DFT results

[r2SCAN] interstitial N₂ molecule in amorphous In-Ga-Zn oxide (In:Ga:Zn = 3:1:1), site: beside a void, form at q = 0: N₂ molecule, metal bonds: none on either N, EC − EF = 0 eV, reference: N₂(g) (remark: a learned potential made the glass; not checked against measurements; without dispersion; one site in one model): formation energy (charge 0) = 0.55 eV
[r2SCAN] STHs (O-O peroxide defect, q = +2) in a-In-Zn-O (In/Zn = 1/3), on atoms within a few Å of an O site at the top of the valence band, originally bonded to Zn at 1.91 Å, Zn at 1.93 Å, Zn at 1.97 Å, Zn at 2.18 Å, Fermi level at the conduction band minimum, against the perfect film (remark: a learned potential made the glass; not checked against measurements, and a related check on crystals missed; one site in one model; the holes would rather be in the valence band): formation energy (charge +2) = 1.95 eV
[optB88-vdW//rev-vdW-DF2] CCO on Co(0001) (remark: the same calculation in rev-vdW-DF2 missed its lab check): formation energy (against CH4(g), H2O(g) and H2(g)) = 2.92 eV
[rev-vdW-DF2] CH₂OH on the (111) surface of iridium precovered with 13.6 fluorine atoms per nm², surface cell area 1.03 nm² (remark: this method missed its lab check on clean surfaces): formation energy (against CH4(g), H2O(g) and H2(g)) = -0.34 eV, change in adsorption energy from the clean surface (positive if weaker) = -1.09 eV
[optB88-vdW//rev-vdW-DF2] SiHOH adsorbed on Si-terminated t-MoSi₂(112) (remark: the same calculation in rev-vdW-DF2 missed its lab check): formation energy (against H2O(g), SiH4(g) and H2(g)) = -1.32 eV
[r²SCAN+rVV10//rev-vdW-DF2] adsorbed CCCHCHCC on Al/Ir-terminated IrAl(110) (remark: the same calculation in rev-vdW-DF2 missed its lab check): formation energy (against CH4(g) and H2(g)) = 9.10 eV
[rev-vdW-DF2] Al(N(CH3)3) adsorbed on Mo(110) (remark: this method missed its lab check): formation energy (against Al(s), CH4(g), NH3(g) and H2(g)) = 0.66 eV
[rev-vdW-DF2] CH₃CHC(O)CHCCHCHCH on Ru(0001) (remark: this method missed its lab check): formation energy (against CH4(g), H2O(g) and H2(g)) = 5.91 eV
[rev-vdW-DF2] CH₂CH on Rh(211) (remark: this method missed its lab check): formation energy (against CH4(g) and H2(g)) = 1.28 eV
[r²SCAN+rVV10//rev-vdW-DF2] SiHI₂ adsorbed on Si-terminated t-WSi₂(112) (remark: the same calculation in rev-vdW-DF2 missed its lab check; some starts fell apart, so it may be short-lived): formation energy (against HI(g), SiH4(g) and H2(g)) = -2.84 eV
[r2SCAN] V_N near the Al₂O₃/GaN(0001) interface, 0.9 Å into the GaN from interface 2, the N face, (000-1), of GaN against Al2O3, at a site bonded to 1 Al + 3 Ga, Fermi level at the VBM of GaN, against N2 molecules (remark: one site in one model; not converged with the cell's size; not checked against measurements): formation energy (charge +3) = 0.50 eV
[HISS] a-In-Zn-O (In:Zn = 1:2) containing an Cl_i defect, at a site where it rests at charge -1 as a chloride ion, with Cl bonded to Zn at 2.25 Å, Zn at 2.53 Å, In at 2.59 Å, Fermi level at the conduction band minimum, against ½Cl2 (remark: a learned potential made the glass; not checked against measurements; one site in one model): formation energy (charge -1) = -0.79 eV
[HSE06] hydrogen interstitial defect in amorphous In-Ga-Zn oxide of metal composition In:Ga:Zn = 3:2:1, mean over 4 sites with 1 In + 1 Ga around the site, Fermi level at the conduction band minimum, against ½H2 (remark: a learned potential made the glass; not checked against measurements): formation energy (charge -1, counting only the hydride at -1) = 1.18 eV
[rev-vdW-DF2] SiN(C(CH₃)(NCH(CH₃)₂))(CH(CH₃)₂) adsorbed on the mixed Ni/Si termination of NiSi(111) (remark: this method missed its lab check): formation energy (against CH4(g), NH3(g), SiH4(g) and H2(g)) = 4.16 eV
[optB88-vdW//rev-vdW-DF2] Hf(N(CH3)2)4(NH) adsorbed on Hf/N-terminated HfN(100) (remark: the same calculation in rev-vdW-DF2 missed its lab check; the program warned about an electronic state): formation energy (against Hf(s), CH4(g), NH3(g) and H2(g)) = -0.22 eV
[r2SCAN] interstitial O₂ in amorphous In-Ga-O (In:Ga = 2:1), at a site beside a void where it rests at charge 0 as a triplet O2 molecule, with O bonded to In at 2.40 Å, and O bonded to In at 2.63 Å, Fermi level at the conduction band minimum, against O2 gas (remark: a learned potential made the glass; not checked against measurements, and a related check on crystals missed; without dispersion; one site in one model): formation energy (charge 0) = 1.02 eV, formation energy (charge -1) = 0.03 eV, formation energy (charge -2) = -0.18 eV
[RPBE//rev-vdW-DF2] Si-terminated C49-TiSi₂(021) slab (cell edges a < c < b) with adsorbed CHNH₂ (remark: the same calculation in rev-vdW-DF2 missed its lab check): formation energy (against CH4(g), NH3(g) and H2(g)) = 1.74 eV
[HSE06 (relaxed in HSE06)] F-for-O substitution in amorphous Ga-Zn oxide with 1 Ga to every 5 Zn, oxygen position formerly bound to gallium (1.87 Å) and zinc (2.02, 2.03, 2.12 Å), electron chemical potential at the CBM, atomic references ½F₂ and ½O₂ (remark: a learned potential made the glass; not checked against measurements; one site in one model): formation energy (charge +1) = -0.40 eV
[DD-PBE0] fluorine incorporated in place of oxygen in the amorphous InGaZnO₄ network, original O coordination: 1 Ga at 1.85 Å, 1 Zn at 2.05 Å, 2 In at 2.16 and 2.55 Å, electron chemical potential at the CBM, referred to half a molecule each of F₂ and O₂ (remark: a learned potential made the glass; not checked against measurements; one site in one model): formation energy (charge +1) = -0.47 eV, formation energy (charge -1) = 0.16 eV
[HISS] interstitial O in amorphous In-Ga-Zn oxide (In:Ga:Zn = 5:1:3), at a site where it rests at charge 0 as a peroxide ion, with O bonded to Zn at 2.03 Å, In at 2.18 Å, In at 2.65 Å, and O bonded to In at 2.10 Å, In at 2.16 Å, Fermi level at the conduction band minimum, against ½O2 (remark: a learned potential made the glass; not checked against measurements, and a related check on crystals missed; one site in one model): formation energy (charge 0) = 1.05 eV, formation energy (charge -2) = -1.07 eV
[HISS] F-for-O substitution in amorphous In-Zn oxide with 2 In to every 1 Zn, O site with O–In bonds of 2.04, 2.05 and 2.11 Å before defect formation, εF at the CBM, μ = ½E(F₂) and ½E(O₂) (remark: a learned potential made the glass; not checked against measurements; one site in one model; the ion has left its site, so it's more like an interstitial near a neutral vacancy): formation energy (charge -1) = 0.49 eV
[HSE06] a-Ga-Zn-O (Ga:Zn = 5:1) containing an O_i defect, at a site where it rests at charge 0 as a peroxide ion, with O bonded to Ga at 1.89 Å, and O bonded to Ga at 1.93 Å, Ga at 1.96 Å, Fermi level at the conduction band minimum, against ½O2 (remark: a learned potential made the glass; not checked against measurements, and a related check on crystals missed; a single hole may be bound too weakly; one site in one model): formation energy (charge -1) = 0.21 eV
[HISS] oxygen vacancy (V_O) close to the interface between amorphous HfO₂ and amorphous InGaZnO₄, z = 5.1 Å into a-InGaZnO₄ (z = 0 at interface 1), bonding neighbors: 2 Ga, 1 In, 1 Zn, EF = 0 at the a-InGaZnO₄ VBM, O₂ molecules as chemical potential reference (remark: one site in one model; not checked against measurements): formation energy (charge +1) = 1.67 eV, formation energy (charge 0) = 4.52 eV
[optB88-vdW//rev-vdW-DF2] cyclo[CH(Si)CHCHCHCH] ring on the Ru/Si termination of CsCl-type RuSi(110) (remark: the same calculation in rev-vdW-DF2 missed its lab check; some starts fell apart, so it may be short-lived): formation energy (against SiH4(g), CH4(g) and H2(g)) = 4.94 eV